First-principles data

Within DFT-PBE, Nb2WMoO8 (C2/m) (+1.6% biaxial strain in the (100) plane) is found to have a volume per atom of 11.8 A^3/atom.